TiN(111), with a full layer of O in the places of the next N, and H on one O in three, reaction O-H* + Ru(tmm)(CO)3 → O-Ru(CO)3(tmm·H)* (Ru(tmm)(CO)3 = tricarbonyl(trimethylenemethane)ruthenium), 0.93 nm² cell by RPBE//r2SCAN+rVV10 (remark: r2SCAN+rVV10 missed its lab check on barriers; a structure isn't fully relaxed; the saddle may be that of another motion) -> activation barrier (from the adsorbed state) 2.05 eV, transition-state energy (relative to the separated reactants) 2.29 eV